First-principles data

Compound	System	Functional	Remark	Result
Si(100)-(2×1) surface with every surface dimer terminated by one H per atom	etch step (*Si)2SiF2 + HF(g) → (*Si)SiF3 + *SiH (HF breaking the Si-Si back bond; once the site has reacted with 1 HF), lateral cell area of 1.18 nm²	HSE06-D3(BJ)//r2SCAN+rVV10	r2SCAN+rVV10 missed its lab check on barriers	activation barrier (from the adsorbed state) 1.65 eV; transition-state energy (relative to the separated reactants) 1.40 eV; reverse barrier 2.46 eV
gas-phase ion-pair formation e⁻ + GaMe2(OMe) → GaMe2⁺ + OCH3⁻ + e⁻	-	B2GP-PLYP-D3(BJ)//ωB97X-D3(BJ)	not checked against measurements	thermochemical threshold energy at 0 K 8.50 eV
aqueous [Zr(C2H5O2)(OH)3(H2O)]	distorted octahedral, singlet, ligand bound by 1 alcohol O and 1 alcohol OH, protonated at coordinated alcohol O; ligand, in any protonation state: ethylene glycol	ωB97M-V/SMD//B3LYP-D4 with no outer waters	-	HOMO energy -9.906 eV; LUMO energy (may be a diffuse state) 0.670 eV; continuum solvation energy -175.0 kJ/mol; dipole moment 14.32 D
amorphous phase of HfSiO<sub>4</sub>	one He atom, most stable site in a single supercell, center 3.04 Å from the nearest unperturbed host atom, shortest guest–host distance d(He–O) = 3.04 Å	PBE0-D3(BJ) on r2SCAN+rVV10 geometries	not checked against measurements; a learned potential made the glass	solution energy (from the free gas, negative if bound) -0.06 eV